tetragonal FeRuSi2 (P4/mmm) by HSE06 -> sizes of the largest moments within atomic spheres (Fe) 1.09 μB, sizes of the largest moments within atomic spheres (Ru) 0.13 μB
cubic ScNiCuSn (F-43m) by r2SCAN -> formation energy -0.45 eV per atom
Ca5Si2As6 (Pbam) by r2SCAN -> nearest neighbours (Si–As) 2.34 Å, nearest neighbours (Ca–As) 2.90 Å
rhombohedral Y2Pd15Ag2 (R-3m) by r2SCAN -> resistivity times mean free path along worst axis 13.7 ×10⁻¹⁶ Ω m²